HISS predicts that the (11-20) surface plane of rhombohedral RbLi2YCl6 in No. 148 (t_film = 6.5 Å) has an electron affinity χ of 1.69 eV.
HSE06 predicts that the (1 0 0) surface plane of tetragonal ScZr2Zn5 in No. 139 (t_film = 11.1 Å) has a density of states within about 0.2 eV of the Fermi energy of 0.551 states/eV per atom.
AM05 predicts that neutral Te on the Tl site (8-fold site) in monoclinic AgTl3Te2 in No. 14 (pure-element reservoirs, 24-atom supercell) (remark: doubtful: it includes the strain energy of another functional's geometry) has a defect formation energy of 1.05 eV.
r2SCAN gives a neutral N interstitial in BaCa3Pd8 in P3m1 (36-atom cell, from the pure elements) a defect formation energy of 0.52 eV.
TM gives the neutral S vacancy in monoclinic In3GaTe3S in No. 8 (32-atom supercell) a calculated HOMO-LUMO gap of 0.000 eV.
vdW-DF3-opt1 gives the (1 1 0) surface plane of cubic MgScRhPd in No. 216 (t_film = 4.5 Å) a density of states within about 0.2 eV of the Fermi energy of 0.388 states/eV per atom.
PBEsol gives trigonal InAlNSb in No. 156 a density of states within about 0.4 eV of the Fermi energy of 0.237 states/eV per atom.
SevenNet-l3i5 (machine-learned potential) gives the (0 0 1) surface plane of monoclinic GdBiO4 in No. 14 (t_film = 3.9 Å) a surface energy γ of 0.87 J/m2.
SG4 predicts that monoclinic Sc4GeTe4 in No. 12 has a density of states within about 0.4 eV of the Fermi energy of 0.192 states/eV per atom.
r2SCAN predicts that neutral Ge on the Co site (6-fold site) in rhombohedral Ti4Co7Ge3Si3 in No. 160 (34-atom supercell) has an average nearest-neighbor outward relaxation at the defect site of 0.109 Å and a max. displacement of host atoms of 0.175 Å.
BLYP predicts that the (1 0 0) surface plane of monoclinic CsAlTe2 in No. 15 (t_film = 11.1 Å) has an ionisation energy of 3.95 eV.
r2SCAN predicts that the neutral S vacancy in rhombohedral Co3Sn2S2 in No. 166 (pure-element reservoirs, 28-atom supercell) has a defect formation energy of 2.38 eV.
BLYP gives the neutral Ru vacancy in hexagonal Mg3Ru2Ga3 in No. 189 (24-atom supercell) a density of states within about 0.4 eV of the Fermi energy of 0.448 states/eV per atom.
r2SCAN gives MgV2P2O10 in C2/m an a-axis lattice constant of 8.829 Å, a cell parameter along the b axis of 6.365 Å and a c-axis length of 6.353 Å.
PET-OMat-S (machine-learned potential) gives the (1 1 0) surface plane of cubic Nb2VW in No. 225 (t_film = 9.0 Å) a surface energy γ of 2.28 J/m2.
r²SCANh predicts that monoclinic InAl7P6As2 in No. 8 has a calculated largest eigenvalue gap in the neighborhood of the Fermi level of 2.224 eV and a calculated HOMO-LUMO gap of 2.224 eV.
HSE06 predicts that a (100) film of AgCu4Al2 (about 8 Å thick (on the ordered crystal's own axes), with Ir for the outermost Ag) has a calculated band-gap energy of 0.00 eV.
HSE03 gives the (1 1 0) surface plane of tetragonal ScAg4 in No. 87 (t_film = 13.8 Å) a vacuum work function of 4.16 eV.
optB86b-vdW gives the (1 1 0) surface plane of monoclinic lead dioxide (PbO2) in No. 12 (t_film = 8.8 Å) an electron affinity χ of 6.59 eV.
LDA predicts that a neutral In vacancy (site 3 of 3) in Ag2In in P-6m2 (48-atom cell, Ag-rich) (remark: doubtful: it includes the strain energy of another functional's geometry) has a defect formation energy of 1.19 eV.
PET-OMat-S (machine-learned potential) predicts that tetragonal SrGeN2 in No. 122 has a softest optical mode frequency at q = 0 (negative if unstable) of 111.9 cm^-1.
r2SCAN predicts that Ni substituting for Ti in 1T-titanium disulfide (on 1 of 9 sublattice sites) (remark: doubtful: it includes the strain energy of another functional's geometry) has a substitution energy E_sub of 4.28 eV.
PBEsol gives neutral interstitial B in orthorhombic W3RhB3 in No. 63 (42-atom supercell) a density of states within about 0.4 eV of the Fermi energy of 0.391 states/eV per atom.
LDA gives the (1 1 0) surface plane of cubic NbMnRuIr in No. 216 (t_film = 8.7 Å) a vacuum work function of 4.89 eV.
r2SCAN gives Sn substituting for In in tetragonal Hf2Au2In in No. 136 (on 1 of 8 sublattice sites) an a-axis lattice constant of 7.551 Å, a c-axis length of 6.980 Å, an average nearest-neighbor distance at the 14-coordinate dopant site of 3.258 Å and an atomic volume change ΔΩ/Ω0 of 0.105 %.
PBEsol gives Zn substituting for In in tetragonal La4InTe3 in No. 139 (on 1 of 4 sublattice sites) a density of states within about 0.4 eV of the Fermi energy of 0.568 states/eV per atom.
PBEsol predicts that the (1 0 0) surface plane of tetragonal trinickel silicide (Ni3Si) in No. 139 (t_film = 3.5 Å) has a surface energy γ of 2.38 J/m2.
HSE06 predicts that the (010) surface of RuSnSe in P21/c (9.4 Å film) (remark: doubtful: it includes the strain energy of another functional's geometry) has a surface energy γ of 0.62 J/m2.
HSE12 predicts that an atomically thin sheet of monoclinic Mo2SeTe3 in No. 12 (2 monolayers) has an electron affinity χ of 3.92 eV.
r2SCAN predicts that the (11-20) surface plane of hexagonal Ba3Ca in No. 187 (t_film = 6.3 Å) (remark: doubtful: a label or description may not fit the structure that was computed) has a vacuum work function of 2.38 eV.
AK13 predicts that Cu substituting for Hg in monoclinic mercury(II) cyanamide (HgCN2) in No. 14 (on 1 of 8 sublattice sites) has a total magnetic moment per cell of 0.999 μ_B and a maximum site-projected spin moment of 0.556 μ_B.
PET-OMAD-S (machine-learned potential) gives monoclinic In2SeS in No. 10 a softest optical mode frequency at q = 0 (negative if unstable) of 34.77 cm^-1.